gaseous NbF5(PMe3), name: pentafluoro(trimethylphosphine)niobium by ωB97M-V//ωB97X-D3(BJ) → Nb 4d weight in the excess-electron MO of the relaxed anion 70 %, F 2p weight in the excess-electron MO of the relaxed anion 20 %, excess-electron orbital weight outside the occupied free-atom shells (relaxed anion) 9 %, √⟨r²⟩ of the excess-electron orbital at the anion's equilibrium structure 1.4 angstrom